DFT results

amorphous InGaZnO4, O atom (neighbours Ga at 1.85 Å (which has 3 O), Ga at 1.89 Å (4 O), In at 2.13 Å (6 O); 3.24 Å from the defect) at an O vacancy (charge +1; the missing O was bonded to 2 Ga and 1 Zn; nearest metals Ga at 2.3 Å, Zn at 2.7 Å, Ga at 3.2 Å, Ga at 3.3 Å and Zn at 3.5 Å) | DFT (r2SCAN) (remark: a learned potential made the glass; this form is never the stable one in HSE06) | integrated s spin density within the atom's PAW sphere 0.005 electrons | p-electron spin moment of the atom within its PAW sphere 0.053 electrons